| crystal | space group | case | method | remark | result |
|---|---|---|---|---|---|
| YZrTiNi9 | R3m | - | r²SCAN | - | shear sound speed (polycrystalline) 3.035 km s⁻¹; Debye temperature ΘD from the average sound velocity 430.3 K |
| MgMoPt₆ | P4/mmm | neutral Mo_Pt center (next to 4 Mg and 8 Pt), 32-atom host supercell | r²SCAN | - | near-Fermi-level density of states (DOS, window half-width ≈ 0.4 eV) 0.773 states/eV per atom |
| Cu2SiSe3 | Cmc21 | - | GGA-PBEsol | - | effective mass of electrons 0.08 mₑ |
| BaIrO3 | C2/c | Lu substituting for Ba (10-fold site), 1 in 6 | r²SCAN | doubtful: it includes the strain energy of another functional's geometry | substitutional energy -0.98 eV |
| Cu₂Sc₂Sn | Cmmm | (110) surface plane, 11.9 Å thin film | PET-OMat-S (machine-learned potential) | - | surface energy 1.35 J/m^2 |
| Ag₂HgS₂Se₂Sn | C2 | Te_Se center, sublattice concentration 1/8 | PBE0 | - | calculated largest energy gap near the Fermi level 1.238 eV; calculated HOMO-LUMO gap 1.238 eV |
| Al₂B₃In₃P₈ | P222 | - | MACE-MPA-0 (machine-learned potential) | - | cell volume per atom 18.9 Å^3/atom |
| AgCoLa₂ | P2₁/m | (010) surface plane, 11.1 Å thin film | r²SCAN+rVV10 | - | surface energy 0.99 J/m^2 |